Calculated properties

| Crystal | Space group | Case | Functional | Remark | Result |
|---|---|---|---|---|---|
| monoclinic HfO2 | P21/c | Mg on Hf's site next to N on O's site, charge 0, spin 1/2, on the O site with 3 Hf at a mean 2.08 Å, about C1 symmetry, nucleus: O with 3 Hf at 2.03 to 2.12 Å, 2.63 Å from the atom with the most spin | HSE06 hybrid DFT | - | principal ¹⁷O hyperfine value (smallest in size) -7.77 MHz; principal ¹⁷O hyperfine value (middle in size) -7.89 MHz; principal ¹⁷O hyperfine value (largest in size) -26.6 MHz; core-polarization part of the isotropic ¹⁷O hyperfine coupling 4.97 MHz |
| monoclinic ZrO2 | P21/c | Cl on O's site next to La on Zr's site, charge +1, spin 1/2, on the O site with 3 Zr at a mean 2.09 Å, about C1 symmetry, nucleus: Cl with 2 O at 2.35 to 2.68 Å, 3 Zr at 2.49 to 2.97 Å and 1 La at 2.84 Å, part of the defect, 2.35 Å from the atom with the most spin | DD-PBE0 on HSE06 geometries | this charge is never the stable one | net spin on the atom (in its Voronoi cell) 0.153 electrons |
| reaction of H$_3$PO$_4$ with Zr(OH)$_3$–OZr(OH)$_3$ (model compound for ZrO$_2$) that cleaves the Zr–O linkage in aqueous solution | - | with 2 extra explicit water molecules and 1 M etchant, route where the new group first attaches to the metal | ωB97M-V/C-PCM//B3LYP-D4 | this method missed its lab check; another path, with a much lower barrier, may be taken instead; the metal has fewer neighbors than in many solids, so may react far more easily than its film; the metal may hold too few waters; ωB97M-V's barriers on metals are below measured ones; forms with a further bridge, which can be much lower, were left out | Gibbs energy barrier at 25 °C (largest rise from the reactants or any minimum reached first) 70.9 kJ/mol; log10 of the Eyring rate per bond in s⁻¹ (25 °C, 1 mol/L of etchant) 0.4 |
| monoclinic HfO2(010) between Mo(110) electrodes with 5.6 more O per nm² | - | Mo atom (bonded to 1 H at 1.81 Å and 10 Mo at 2.61 to 3.28 Å; bonded to the added H; in the electrode's outer plane) at interstitial H (1.6 Å into the monoclinic HfO2(010) from the electrode's outer plane) in a stack | r2SCAN ΔSCF | atoms' shifts narrowly missed their lab check; one small model of the interface | core-level Mo 3d binding-energy shift (relative to the same atom without the defect) 0.08 eV |
| germanium | - | $\mathrm{Sn_{Ge}}$-$\mathrm{C_{Ge}}$ pair, exp. lattice, q = 0, C3v | DFT (PBEsol) | - | mean distance from C to 3 Ge neighbours (for the defect's C, 64-site cell, one k-point) 2.070 Å |
| amorphous In-Zn mixed oxide with a molar In-to-Zn ratio of 5:1 | - | O atom (bonded to 4 In at 2.06 to 2.63 Å), defect-free, melt-quenched sample 3 | r2SCAN meta-GGA | such values missed their lab check; a learned potential made the glass | quadrupole coupling C_Q of ¹⁷O 1.63 MHz; field-gradient asymmetry η 0.68 |
| atomic H adsorbed on Al/Rh-terminated RhAl(110) precovered with 3.0 PF3 per nm² | - | 1.01 nm² cell | rev-vdW-DF2 | - | net Bader charge on the adsorbate -0.34 e; work function change on adsorption -0.03 eV; highest harmonic wavenumber of the adsorbate 1075 cm-1 |
| Pt solute at the Σ7(21-30)[0001] STGB in hcp Ru | - | solute swapped for a Ru atom 1.1 Å from the plane of the boundary, one per 0.61 nm² of boundary area | r2SCAN meta-GGA | this method missed its lab check | segregation energy from a substitutional site in bulk Ru (negative if bound) -0.18 eV |
| α-Al$_2$O$_3$ (0001) (hydroxylated, bridging OH: 15.3 nm⁻²) | - | C atom (in C4H10O2Si; bonded to 2 H, O and C; one of 2 alike) of the adsorbed product of the step O-H* + O-Si(OEt)3* → (O)2Si(OEt)2* + EtOH (earlier: Si(OEt)4 binds at O-H and loses OEt as EtOH), coverage = 0.73/nm2 | r2SCAN on r2SCAN+rVV10 geometries | the product may have lower forms | Bader charge of C (ground state) 0.50 e; Bader charge of C (with the core hole, counting its charge) -0.56 e; adsorbate's gain of Bader electrons with the core hole (which overstates the charge transfer) 0.12; range of the initial-state C 1s shifts over the like atoms (highest less lowest) 0.07 eV |
| YCoSi$_2$ | Cmcm | - | RPBE | not checked against measurements | electron-phonon coupling constant λ 0.487; transport electron-phonon coupling constant λ_tr (along a) 0.478; transport electron-phonon coupling constant λ_tr (along b) 0.528; transport electron-phonon coupling constant λ_tr (along c) 0.486; logarithmic average phonon energy ω_log 18.3 meV |
| disilicon dinitride oxide | - | primary knock-on silicon atom, sinoite structure, axes c < b < a, bonded to 3 N and 1 O, 200-atom cell at 0 K, recoil about 3° off [010] and 31° from pointing at a bonded neighbour, passing 0.9 Å from the N atom 1.5 Å ahead, single trajectory at 51.4 eV | r2SCAN molecular dynamics | - | closest O-Si approach in the cell 1.44 Å; closest Si-Si approach in the cell 1.99 Å |
| Bi-doped 4H-SiC (P6₃mc, 1.56% of C sites substituted, 7.6×10²⁰ cm⁻³) | - | uncharged dopants in a regular array, each on a hexagonal site next to 4 silicon atoms, r2SCAN lattice as before doping, 3m symmetry at the dopant, SOC ignored | LAK on r2SCAN geometries | not checked against measurements; another form is close in energy, and other methods may prefer it; its carriers are neither clearly free nor bound; the valence band edge is ill-defined | shift on doping of the lowest level into which the valence band edge splits -0.169 eV; spectral weight of the lowest level into which the valence band edge splits 69 %; shift on doping of the second-lowest level into which the valence band edge splits 0.602 eV; spectral weight of the second-lowest level into which the valence band edge splits 26 % |
| h-boron nitride | - | $\mathrm{H_{i}}$-$\mathrm{Si_{B}}$ pair, at the measured lattice, charge +1, spin 1/2, about Cs symmetry, nucleus: B with 3 N at 1.44 to 1.45 Å, 3.19 Å from the atom with the most spin, mean of 2 alike | PBEsol on HSE06 geometries | this charge is never the stable one | isotropic ¹¹B hyperfine coupling a -1.54 MHz; axial ¹¹B hyperfine coupling b (A∥ = a + 2b) 1.05 MHz; quadrupole coupling eQVzz/h of ¹¹B 3.43 MHz; net spin on the atom (in its Voronoi cell) 0.008 electrons |
| CoCl2(10-14) with one added CoCl2 unit | - | added Co atom (originally bonded to 4 Cl) carrying 1 en (en = ethylenediamine), 1.49 nm² cell | r2SCAN+rVV10 | - | Bader charge of the Co atom 1.17 e; total Bader charge of the ligands 0.23 e; outward displacement of the Co atom 0.48 Å; length of the Co atom's shortest bond to the surface 2.29 Å; number of the Co atom's remaining bonds to the surface 2 |
| parallel bilayer of MgBr2 on SnSe2 with its upper layer shifted 7/12 of the cell's long diagonal from AbC CaB stacking | - | sites lettered from the bottom, anions upper-case, strained to a shared lattice, AbC AbC at 1/3 | r2SCAN+rVV10 | not checked against measurements | energy relative to AbC AbC stacking 9.03 meV per unit cell; interlayer spacing between the facing atomic planes 3.359 Å; electrostatic potential step (vacuum above minus below) 98.4 mV |
| zircon-type hafnium orthosilicate | - | $\mathrm{Si_{Hf}}$-$\mathrm{B_{Si}}$ pair, charge -2, spin 1/2, about Cs symmetry, nucleus: O with 1 Si at 1.61 Å and 1 Hf at 2.10 Å, 2.37 Å from the atom with the most spin, mean of 2 alike | DD-PBE0 on HSE06 geometries | - | isotropic ¹⁷O hyperfine coupling a -83.3 MHz; axial ¹⁷O hyperfine coupling b (A∥ = a + 2b) -6.08 MHz; quadrupole coupling eQVzz/h of ¹⁷O -3.38 MHz; net spin on the atom (in its Voronoi cell) 0.055 electrons |
| gaseous Sb(SiH3) | - | name: (silyl)antimony | binary-encounter-Bethe (BEB) theory on Hartree-Fock orbitals with an ωB97M-V threshold | this method missed its lab check | peak total electron-impact ionization cross section 10.0 Å² |
| NiCp adsorbed on Al-terminated NiAl(100) | - | - | RPBE//rev-vdW-DF2 | the same calculation in rev-vdW-DF2 missed its lab check | formation energy (against Ni(s), CH4(g) and H2(g)) 4.71 eV |
| silicon | Fd-3m | 30° Shockley partial dislocation with an Na interstitial, Burgers vector 1/6⟨112⟩, line along ⟨110⟩, glide plane (111), core structure: glide set, with its core atoms paired along the line, one defect per 15.4 Å of line | HSE06 on r2SCAN geometries | the same calculation in r2SCAN missed its lab check | binding energy to the dislocation (positive if they attract, Fermi level 0.16 eV above the valence band) 1.74 eV; binding energy to the dislocation (positive if they attract, Fermi level 1.11 eV above the valence band) 1.74 eV |
| Rh(CH2CHCH2)3 adsorbed on Rh(111) | - | - | optB88-vdW//rev-vdW-DF2 | the same calculation in rev-vdW-DF2 missed its lab check | adsorption energy (negative if bound) -1.79 eV |
| amorphous SiO$_2$ surface at a coverage of 4.1 OH per nm² | - | C atom (in C6H6N; bonded to H and 2 C; one of 5 alike) of the adsorbed product of the step OH* + aniline → NHPh* + H2O, coverage = 0.69/nm2 | r2SCAN ΔSCF on r2SCAN+rVV10 geometries | not checked against measurements; one small patch, and a learned potential made the glass; the surface is metastable, as it has a lower form; the product may have lower forms | core-level C 1s binding-energy shift (relative to C bonded to H and 2 C in gaseous aniline, C-C 1.39 to 1.40 Å) 0.11 eV; initial-state part of the C 1s shift (relative to C bonded to H and 2 C in gaseous aniline, C-C 1.39 to 1.40 Å) 0.77 eV; final-state (screening) part of the C 1s shift (relative to C bonded to H and 2 C in gaseous aniline, C-C 1.39 to 1.40 Å) -0.66 eV |
| a-In–Ga–Zn–O with cation ratio In:Ga:Zn = 3:2:1 | - | In atom (neighbours O at 2.08, 2.11, 2.13 and 2.18 Å; H at 1.84 Å; nearest metal Zn at 3.27 Å; 1.84 Å from the defect) at an O vacancy holding one H (charge -1; as H on metal; the missing O was bonded to 4 In; nearest metals In at 1.9 Å, In at 2.1 Å, In at 2.4 Å, In at 2.9 Å and Ga at 3.5 Å) | LAK ΔSCF on r2SCAN geometries | not checked against measurements; a learned potential made the glass; it may ionize in a larger cell; metals trap two of the electrons, and in HSE06 such forms are almost never as stable as charge +1; without the cell's charged background, about 0.2 eV higher per unit of positive charge | core-level In 3d binding-energy shift (relative to its element's mean in the defect-free film) -0.15 eV |
| hexacoordinate site on the (01-12) face of GaF$_3$ | - | reaction Ga(Me2amd)* + F* + H(Me2amd)(g) → Ga(Me2amd)2* + HF(g) (Me2amd = N,N'-dimethylacetamidinate) at a top Ga atom (originally bonded to 6 F), 2.01 nm^2 surface supercell | rev-vdW-DF2//r2SCAN+rVV10 | not checked against measurements; a state may be metastable | reaction energy of the ligand's uptake 0.42 eV |
| Mo(CH3C(O)CC(CH3)O)(acac) adsorbed on Mo(110) precovered with 11.4 O per nm² | - | 1.75 nm² cell, acac: acetylacetonate | rev-vdW-DF2 | the layer rearranges into a higher form than its reference, and a lower one may exist; an adsorbed state may be short-lived; the layer has a lower arrangement that the search missed | net Bader charge on the adsorbate -0.27 e; work function change on adsorption -1.47 eV; highest harmonic wavenumber of the adsorbate 3124 cm-1 |
| aluminum nitride | - | $\mathrm{Zn_{Al}}$-$\mathrm{Y_{Al}}$ pair, charge +1, spin 1, about C1 symmetry, nucleus: N with 3 Al at 1.86 to 1.90 Å and 1 Zn at 1.93 Å, 2.95 Å from the atom with the most spin | PBEsol on HSE06 geometries | - | isotropic ¹⁴N hyperfine coupling a 2.94 MHz; axial ¹⁴N hyperfine coupling b (A∥ = a + 2b) 4.09 MHz; quadrupole coupling eQVzz/h of ¹⁴N 1.84 MHz; net spin on the atom (in its Voronoi cell) 0.210 electrons |
| single antimony atom on the (0001) face of hafnium | - | - | DFT (PBEsol) | - | distance to the nearest Hf atom (at its lowest site) 2.88 Å; height above the clean surface's outermost atom (at its lowest site) 2.25 Å; magnitude of its Hirshfeld spin moment (at its lowest site) 0.00 μB; energy in the hcp hollow less that in the fcc hollow -0.057 eV |
| amorphous In-Zn oxide (In:Zn = 1:2) | - | O atom (neighbours Zn at 1.96 Å (which has 4 O), In at 2.06 Å (5 O), Zn at 2.20 Å (4 O), In at 2.38 Å (6 O); 2.43 Å from the defect) at interstitial H (charge -1; as H on metal; nearest metals Zn at 1.7 Å, Zn at 2.0 Å, In at 2.0 Å, In at 2.8 Å and Zn at 3.3 Å) | LAK ΔSCF on r2SCAN geometries | not checked against measurements; a learned potential made the glass; it may ionize in a larger cell; usually not the lowest form at this charge; without the cell's charged background, about 0.2 eV higher per unit of positive charge | core-level O 1s binding-energy shift (relative to its element's mean in the defect-free film) -0.14 eV |
| ordered Hf$_{0.5}$Zr$_{0.5}$O$_2$ | Pc | $\mathrm{H_{i}}$-$\mathrm{Vac_{O}}$ pair, O site, 2 Hf + 1 Zr neighbours at a mean 2.11 Å, net moment 0 μB at charge +3 and 1 μB at charge +2 | r2SCAN meta-GGA | one charge is never the lowest (negative U); the pair isn't bound at some charges; the host also self-traps holes; such barriers missed their lab check, and real ones can be far lower | classical capture barrier from the configuration-coordinate curves (hole capture at charge +2) 0.85 eV; Marcus capture barrier (hole capture at charge +2) 0.75 eV |
| SiH2Cl2 adsorbed on hydroxylated tetragonal SrTiO3(001), SrO-ended, with 3.3 OH that bridge two Sr and 3.3 lattice OH per nm² | - | coverage 0.83 per nm², reacted: split into SiH2Cl (on O and Sr) and Cl (on Sr), 1 Si-Cl bond opened | r2SCAN+rVV10 | not checked against measurements; the real surface's reconstruction is left out; the surface is metastable, as it has a lower form; other products may be lower | reactive adsorption energy from the gas (negative if exothermic) -2.70 eV |
| zinc-blende ZnS | F-43m | $\mathrm{Ti_{i}}$ defect, chemical potentials referenced to the elemental phases | r2SCAN with HSE06 band edges | a lower state may be missing; not checked against measurements | formation energy with Fermi level in mid gap 1.61 eV; most stable charge with Fermi level in mid gap 2 e |
| one F atom on free-standing graphene with a divacancy | - | - | RPBE-D3(0) on r2SCAN+rVV10 geometries | barely checked against measurements | binding energy (at its deepest site, against the free atom, positive if bound) 2.55 eV; energy relative to ½ F2 (at its deepest site) -1.57 eV; energy relative to an adatom on the pristine sheet (at its deepest site) -1.01 eV |
| zinc-blende GaAs | F-43m | O on As's site next to interstitial H, net spin 1 μB at charge +1 and 0 μB at charge 0, in a metastable form at charge 0 | HISS | one charge is never the lowest (negative U); it has rearranged away from the named sites; one vibration describes it poorly; other motions may carry the capture; from an extrapolated curve; such barriers missed their lab check, and real ones can be far lower | Marcus capture barrier (electron capture at charge +1) 0.01 eV |